| compound | symmetry | functional | average volume per atom [Å³ per atom] |
|---|---|---|---|
| monoclinic In3AlN3Sb | Pm, no. 6 | PET-MAD-S 1.6 (machine-learned potential) | 18.9 |